DFT results

crystal  space group  method  mass density [g/cm3]  cohesive energy (E_coh) [eV per atom]  N(EF) [per eV per atom]
NiMoN2  P-6m2  r2SCAN meta-GGA  6.94  5.12  0.686